{"compound": "amorphous SiO2 with 4.1 OH per nm²", "system": "reaction O-H* + MoCl5 → O-MoCl4* + HCl at a full inhibitor layer of butyl(dimethylamino)dimethylsilane (bound by SiMe2(nBu)(NMe2) + H* → SiC6H15* + C2H7N; 2.1 per nm²), less one molecule per cell,, 1.45 nm² cell, gas at 10 Pa", "method": "transition-state theory on r2SCAN+rVV10", "remark": "not checked against measurements; one patch of a glass that a learned potential made; the slab has a lower form; with estimated vibrations", "Arrhenius parameter E_a for the rate constant from the adsorbed state at 400 °C [eV]": 0.53, "log10 of the prefactor of the reaction from the adsorbed state in s⁻¹ at 400 °C": 11.6, "lg(k/s⁻¹) for the reaction starting from the adsorbed state, 400 °C": 7.6, "log10 of the backward rate constant (s⁻¹) at 400 °C": 6.6, "Arrhenius-form activation energy for release of the gaseous product from the surface at 400 °C [eV]": 0.25, "log10(A_des / s⁻¹) for the gaseous product at 400 °C": 14.3}
{"compound": "amorphous Ta₂O₅ with 4.7 OH per 100 Å² of surface", "system": "reaction O-H* + MoO2Cl2 → O-MoO2Cl* + HCl at a full inhibitor layer of butanethiol (bound by BuSH + OH* → C4H9S* + H2O; 3.1 per nm²), less one molecule per cell,, 1.27 nm² supercell, gas pressure 10 Pa", "method": "transition-state theory on r2SCAN+rVV10", "remark": "not checked against measurements; an unconfirmed saddle; one patch of a glass that a learned potential made; the slab has a lower form; with estimated vibrations", "Arrhenius parameter E_a for the rate constant from the adsorbed state at 400 °C [eV]": 0.60, "log10 of the prefactor of the reaction from the adsorbed state in s⁻¹ at 400 °C": 13.2, "lg(k/s⁻¹) for the reaction starting from the adsorbed state, 400 °C": 8.7, "log10 of the backward rate constant (s⁻¹) at 400 °C": 12.8, "log10 of the fraction of impinging molecules that react at 400 °C": -1.5}
{"compound": "amorphous Si₃N₄ surface with 4.3 NH₂ nm⁻² and 4.3 NH nm⁻²", "system": "reaction NH2* + PhCOOH → C7H5O2* + NH3 (PhCOOH = benzoic acid), 1.16 nm² supercell, gas pressure 10 Pa", "method": "transition-state theory on ωB97M-V//r2SCAN+rVV10", "remark": "r2SCAN+rVV10 missed its lab check on sticking probabilities; its edge-sharing tetrahedra may be unusually reactive; one patch of a glass that a learned potential made; the slab has a lower form", "Arrhenius parameter E_a for the rate constant from the adsorbed state at 250 °C [eV]": 0.88, "lg(k/s⁻¹) for the reaction starting from the adsorbed state, 250 °C": 4.3, "log10 of the backward rate constant (s⁻¹) at 250 °C": 4.1, "log10 of the fraction of impinging molecules that react at 250 °C": -3.5}
{"compound": "bare W(110) surface", "system": "reaction Si2Cl6 → Si(SiCl3)Cl2* + Cl* at a full inhibitor layer of aniline (bound by aniline → C6H6N* + ½ H2; 2.0 per nm²), 1.48 nm² supercell, gas pressure 10 Pa", "method": "transition-state theory on rev-vdW-DF2//r2SCAN+rVV10", "remark": "not checked against measurements; from a constrained structure, not a true saddle; other bonds change too; with estimated vibrations", "Arrhenius parameter E_a for the rate constant from the adsorbed state at 400 °C [eV]": 0.13, "lg(k/s⁻¹) for the reaction starting from the adsorbed state, 400 °C": 12.2, "log10 of the backward rate constant (s⁻¹) at 400 °C": 12.7, "base-10 logarithm of the per-site forward rate in s⁻¹ at 400 °C, assuming no reverse reaction": 4.1}